NiBi2PtO6 (R3), neutral O vacancy (3-fold site), 30-atom cell by r²SCAN => net spin magnetization integrated over the cell 6 μB, maximum site-projected spin moment 1.629 μB
HfTaAu intermetallic (#129), (100) face, 5.1 Å thick film by optB88-vdW => WF 4.0 eV
Hf3TaMn4 intermetallic (#123), Nb at the Ta position (Nb_Ta), on 1 of 4 sublattice sites by r²SCAN => unit-cell parameter a 3.126 Å, c 12.62 Å, mean distance between the dopant and its 8 nearest neighbours 2.659 Å, ΔV_atom/V_atom 0.050 %
Sc4InSeS2 (P2/m) by vdW-DF3-opt2 => theoretical E_gap 0.0 eV
platinum palladium selenide Pt3PdSe8, neutral Se vacancy (V_Se) (next to 1 Pd and 2 Pt) in a sheet, pure-element reservoirs, 48-atom supercell by MS1 (remark: doubtful: it includes the strain energy of another functional's geometry) => formation enthalpy 1.8 eV
niobium telluride Nb3Te4 (#176) by HISS => density of states within about 0.4 eV of the Fermi energy 0.224 states/eV per atom
yttrium palladium rhodium germanide Y2Pd3RhGe4 (#21), Co at the Pd position (Co_Pd) (4-fold site), on 1 of 9 sublattice sites by HSE => substitution energy 1.1 eV
Ta2W (C2/m), Nb substituting for W, 1 in 12 by r²SCAN => unit-cell parameter a 10.35 Å, unit-cell parameter b 3.238 Å, c 6.552 Å, mean distance between the dopant and its 8 nearest neighbours 2.810 Å, ΔV_atom/V_atom 0.327 %
Hf4Ir3Cu intermetallic (#139) by r²SCAN => density of states within about 0.4 eV of the Fermi energy 0.550 states/eV per atom
NiAuSn4 intermetallic (#14) by GAM (remark: doubtful: it includes the strain energy of another functional's geometry) => E_f 0.1 eV/atom
epsilon-indium monoselenide (#187), Fe at the Se position (Fe_Se) (site 1 of 2), 25% Fe substitution by GGA-PBEsol (remark: doubtful: the moment doesn't fit the electron count, so bands are partly filled on this k-mesh) => net spin magnetization integrated over the cell 2.506 μB, maximum site-projected spin moment 2.653 μB
CoIn intermetallic (#191) by r²SCAN => net spin moment 0.8 Bohr magnetons per atom
AgP3O8 (#12), Cu at the Ag position (Cu_Ag), on 1 of 4 sublattice sites by sX-LDA => theoretical maximum bandgap in the neighbourhood of the Fermi energy 4.459 eV, theoretical HOMO-LUMO energy gap ΔEHL 4.459 eV
nickel indium antimonide Ni6InSb (#187), neutral Ni vacancy (V_Ni) (site 2 of 2), pure-element reservoirs, 24-atom supercell by r²SCAN => formation enthalpy 0.6 eV
Hf2TiSe2Te4 (#12), isolated sheet, layer number N = 1 by vdW-DF3-opt2 => WF 5.1 eV
Sr2Au4InGa3 intermetallic (#115), neutral Ga vacancy (V_Ga) (4-fold site), 30-atom supercell by r²SCAN => mean outward relaxation of the nearest neighbours around the defect 0.184 Å, max. displacement of host atoms 0.209 Å